DFT results

With r²SCAN+rVV10 on rescaled rev-vdW-DF2 geometries, we obtain for substitutional Zn at a site 3.0 Å below the Ru(10-10) surface (remark: the same calculation in rev-vdW-DF2 missed its lab check on pure metals) a substitution energy (Zn taken from solid Zn, Ru returned to solid Ru) of 0.54 eV and a segregation energy (from the like site 4.6 Å deep, negative if this site is favored) of 0.10 eV.

With r²SCAN+rVV10 on rescaled rev-vdW-DF2 geometries, we obtain for Hf in place of one Si atom in the top plane of the Ni/Si-terminated NiSi(111) surface (axes b < a < c) (remark: the same calculation in rev-vdW-DF2 missed its lab check on pure metals) a substitution energy (Hf taken from solid Hf, Si returned to solid Si) of -0.03 eV and a segregation energy (from the like site 4.9 Å deep, negative if this site is favored) of -0.56 eV.

Calculations on Ni-terminated δ-Ni2Si(100) with In substituted for one Si atom 0.6 Å below the surface (cell edges b₀ < a₀ < c₀, In sits off the site in the optimized structure) with r²SCAN+rVV10 on rescaled rev-vdW-DF2 geometries (remark: the same calculation in rev-vdW-DF2 missed its lab check on pure metals; the clean slab may be magnetic; run without spin, though it may be magnetic) yield a substitution energy (In taken from gaseous InH3 minus 3/2 H2, Si returned to solid Si) of -1.03 eV.

Calculations on Ga substituting for one Mo atom at a depth of 1.1 Å in Si-terminated tetragonal MoSi2(112) (relaxed Ga position: off-site) with r²SCAN+rVV10 on rescaled rev-vdW-DF2 geometries (remark: the same calculation in rev-vdW-DF2 missed its lab check on pure metals) yield a substitution energy (Ga taken from gaseous GaH3 minus 3/2 H2, Mo returned to solid Mo) of 1.49 eV and a segregation energy (from the like site 5.0 Å deep, negative if this site is favored) of -1.05 eV.

With RPBE on rescaled rev-vdW-DF2 geometries, we obtain for the Al/Ru-terminated (110) face of RuAl with one platinum atom substituted at a top-layer aluminum site (remark: the same calculation in rev-vdW-DF2 missed its lab check on pure metals) a substitution energy (Pt taken from solid Pt, Al returned to solid Al) of 1.27 eV and a segregation energy (from the like site 4.2 Å deep, negative if this site is favored) of -0.40 eV.

With rev-vdW-DF2, we obtain for W in place of one Rh atom 4.3 Å below the Al/Rh-terminated RhAl(110) surface (remark: this method missed its lab check on pure metals) a substitution energy (W taken from solid W, Rh returned to solid Rh) of 3.47 eV.

With r²SCAN+rVV10 on rescaled rev-vdW-DF2 geometries, we obtain for substitutional C at the Ti site 4.6 Å below the Si/Ti-terminated C54-TiSi2(131) surface (axis convention a < b < c, C relaxes away from the substitutional site) (remark: the same calculation in rev-vdW-DF2 missed its lab check on pure metals) a substitution energy (C taken from gaseous CH4 minus 2 H2, Ti returned to solid Ti) of 6.65 eV.

With BEEF-vdW on rescaled rev-vdW-DF2 geometries, we obtain for substitutional Ir at the Al site 4.2 Å below the Al/Ni-terminated NiAl(110) surface (remark: the same calculation in rev-vdW-DF2 missed its lab check on pure metals) a substitution energy (Ir taken from solid Ir, Al returned to solid Al) of 1.36 eV.

With RPBE on rescaled rev-vdW-DF2 geometries, we obtain for magnesium incorporated at one Si lattice site 1.9 Å beneath the PtSi(011) surface (Si-terminated) (lattice parameters b < a < c) (remark: the same calculation in rev-vdW-DF2 missed its lab check on pure metals) a substitution energy (Mg taken from solid Mg, Si returned to solid Si) of 0.08 eV and a segregation energy (from the like site 5.1 Å deep, negative if this site is favored) of 0.50 eV.

With BEEF-vdW on rescaled rev-vdW-DF2 geometries, we obtain for substitutional As at the Si site 2.6 Å below the Si/Ti-terminated Ti5Si3(0001) surface (remark: the same calculation in rev-vdW-DF2 missed its lab check on pure metals) a substitution energy (As taken from gaseous AsH3 minus 3/2 H2, Si returned to solid Si) of -0.99 eV and a segregation energy (from the like site 5.1 Å deep, negative if this site is favored) of 0.02 eV.

With RPBE on rescaled rev-vdW-DF2 geometries, we obtain for titanium incorporated at one Si lattice site 2.5 Å beneath the Si-terminated (112) surface of WSi2 (tetragonal) (remark: the same calculation in rev-vdW-DF2 missed its lab check on pure metals) a substitution energy (Ti taken from solid Ti, Si returned to solid Si) of 0.24 eV and a segregation energy (from the like site 4.4 Å deep, negative if this site is favored) of -0.38 eV.

Calculations on Cu substituting for one Si atom at a depth of 5.4 Å in Sc-terminated ScSi(010) (axes c < a < b) with BEEF-vdW on rescaled rev-vdW-DF2 geometries (remark: the same calculation in rev-vdW-DF2 missed its lab check on pure metals; run without spin, though it may be magnetic) yield a substitution energy (Cu taken from solid Cu, Si returned to solid Si) of 1.27 eV.

Calculations on substitutional Zn at the Ti site 1.3 Å below the Al-terminated γ-TiAl(110) surface (Miller indices refer to the four-atom cell) with rev-vdW-DF2 (remark: this method missed its lab check on pure metals) yield a substitution energy (Zn taken from solid Zn, Ti returned to solid Ti) of 0.31 eV and a segregation energy (from the like site 4.2 Å deep, negative if this site is favored) of -0.06 eV.

With RPBE on rescaled rev-vdW-DF2 geometries, we obtain for Ti in place of one Nb atom 2.2 Å below the Nb(110) surface (remark: the same calculation in rev-vdW-DF2 missed its lab check on pure metals) a substitution energy (Ti taken from solid Ti, Nb returned to solid Nb) of 0.04 eV and a segregation energy (from the like site 4.6 Å deep, negative if this site is favored) of -0.03 eV.

Calculations on Sn_Si in NbSi2(10-12) (Si-terminated, top-plane site) with RPBE on rescaled rev-vdW-DF2 geometries (remark: the same calculation in rev-vdW-DF2 missed its lab check on pure metals) yield a substitution energy (Sn taken from solid α-Sn, Si returned to solid Si) of -0.02 eV and a segregation energy (from the like site 4.1 Å deep, negative if this site is favored) of -1.64 eV.

With r²SCAN+rVV10 on rescaled rev-vdW-DF2 geometries, we obtain for the Co/Si-terminated CoSi(100) slab with Pt substituted for one of its top-layer Si atoms (remark: the same calculation in rev-vdW-DF2 missed its lab check on pure metals; the slab may have a lower magnetic state; the clean slab may be magnetic) a substitution energy (Pt taken from solid Pt, Si returned to solid Si) of 1.55 eV.

Calculations on tungsten incorporated at one Si lattice site 6.1 Å beneath the CoSi2(111) surface (Si-terminated) with BEEF-vdW on rescaled rev-vdW-DF2 geometries (remark: the same calculation in rev-vdW-DF2 missed its lab check on pure metals; the thin clean slab is slightly more stable with its upper planes slid) yield a substitution energy (W taken from solid W, Si returned to solid Si) of 0.90 eV.

Calculations on Pt in place of one Al atom 5.3 Å below the Al-terminated Al3Ta(110) surface with BEEF-vdW on rescaled rev-vdW-DF2 geometries (remark: the same calculation in rev-vdW-DF2 missed its lab check on pure metals) yield a substitution energy (Pt taken from solid Pt, Al returned to solid Al) of -0.66 eV.

With rev-vdW-DF2, we obtain for substitutional I at the Si site 1.4 Å below the Si-terminated (011) surface of MnP-type RhSi (lattice parameters b < a < c) (remark: this method missed its lab check on pure metals; metastable, as the impurity lies over 1 eV lower away from the site) a substitution energy (I taken from gaseous HI minus ½ H2, Si returned to solid Si) of 2.64 eV.

With RPBE on r²SCAN geometries, we obtain for Ti-site Mo in amorphous Ti42Si8N50 (site average) (remark: not checked against measurements; a learned potential made the glass) a substitution energy (against bulk Mo and bulk Ti) of 2.20 eV.

With RPBE on rescaled rev-vdW-DF2 geometries, we obtain for As substituting for one Rh atom 4.5 Å beneath the stepped Rh(211) surface (remark: the same calculation in rev-vdW-DF2 missed its lab check on pure metals) a substitution energy (As taken from gaseous AsH3 minus 3/2 H2, Rh returned to solid Rh) of -0.30 eV.

Calculations on Ta-site Ga in amorphous TaN (site average) with RPBE on r²SCAN geometries (remark: not checked against measurements; a learned potential made the glass) yield a substitution energy (against bulk Ga and bulk Ta) of 1.88 eV.

With rev-vdW-DF2, we obtain for Mg in place of one Al atom 5.4 Å below the Al-terminated Al3Ti(110) surface (remark: this method missed its lab check on pure metals) a substitution energy (Mg taken from solid Mg, Al returned to solid Al) of 1.10 eV.

With DFT (r2SCAN), we obtain for Zr-site Cu in amorphous Zr61Ni39 (site average) (remark: not checked against measurements; a learned potential made the glass; only 2 sites gave a value) a substitution energy (against bulk Cu and bulk Zr) of 0.70 eV.

With r²SCAN+rVV10 on rescaled rev-vdW-DF2 geometries, we obtain for Ga substituting for one Zr atom at a depth of 4.3 Å in Si-terminated ZrSi2(021) (axes c < a < b) (remark: the same calculation in rev-vdW-DF2 missed its lab check on pure metals) a substitution energy (Ga taken from gaseous GaH3 minus 3/2 H2, Zr returned to solid Zr) of 3.40 eV.

With DFT (r2SCAN), we obtain for Ta-site Si in amorphous Ta50C25N25 (site average) (remark: not checked against measurements; a learned potential made the glass) a substitution energy (against bulk Si and bulk Ta) of 2.19 eV.

With RPBE on r²SCAN geometries, we obtain for Ta-site Ru in amorphous Ta36Si14N50 (site average) (remark: not checked against measurements; a learned potential made the glass; only 1 site gave a value) a substitution energy (against bulk Ru and bulk Ta) of 0.87 eV.

With RPBE on rescaled rev-vdW-DF2 geometries, we obtain for the Al/Co-terminated (110) face of CoAl with one indium atom substituted at a top-layer aluminum site (remark: the same calculation in rev-vdW-DF2 missed its lab check on pure metals) a substitution energy (In taken from gaseous InH3 minus 3/2 H2, Al returned to solid Al) of -1.21 eV and a segregation energy (from the like site 4.1 Å deep, negative if this site is favored) of -1.72 eV.

Calculations on substitutional Ge at a site 3.6 Å below the Cu(100) surface with RPBE on rescaled rev-vdW-DF2 geometries (remark: the same calculation in rev-vdW-DF2 missed its lab check on pure metals) yield a substitution energy (Ge taken from solid Ge, Cu returned to solid Cu) of 0.01 eV and a segregation energy (from the like site 5.4 Å deep, negative if this site is favored) of 0.01 eV.

With PBEsol on r²SCAN geometries, we obtain for W-site Ge in amorphous WN (site average) (remark: not checked against measurements; a learned potential made the glass) a substitution energy (against bulk Ge and bulk W) of 1.74 eV.

Calculations on Ti incorporated at one Si lattice site lying 2.1 Å under the mixed Ru/Si termination of CsCl-type RuSi(110) with RPBE on rescaled rev-vdW-DF2 geometries (remark: the same calculation in rev-vdW-DF2 missed its lab check on pure metals) yield a substitution energy (Ti taken from solid Ti, Si returned to solid Si) of -0.99 eV and a segregation energy (from the like site 4.2 Å deep, negative if this site is favored) of -0.13 eV.

With rev-vdW-DF2, we obtain for indium incorporated at one Si lattice site 1.9 Å beneath the TaSi2(10-12) surface (Si-terminated) (remark: this method missed its lab check on pure metals) a substitution energy (In taken from gaseous InH3 minus 3/2 H2, Si returned to solid Si) of 0.11 eV and a segregation energy (from the like site 4.2 Å deep, negative if this site is favored) of 0.25 eV.